| Crystal | Case | Theory | Remark | ¹⁷⁷Hf principal hyperfine coupling constant (smallest in magnitude) [MHz] | Principal component of A(¹⁷⁷Hf) with the second-largest magnitude [MHz] | ¹⁷⁷Hf HFC principal value A_ii (greatest in magnitude) [MHz] |
|---|---|---|---|---|---|---|
| m-hafnia | barium–barium complex (Ba_Hf–Ba_Hf), charge -1, spin 1/2, about C1 symmetry, nucleus: Hf with 7 O at 2.01 to 2.28 Å, 2.01 Å from the atom with the most spin | hybrid DFT (HSE06) | this charge is never the stable one; the isotropic part lacks core polarization | -25.0 | -26.0 | -27.6 |